compound; space group; functional; remark; E_surf [J m⁻²]
Ba4PdSn11O16 (101); Pm; DFT-r2SCAN; perhaps lowered by a distortion; 0.38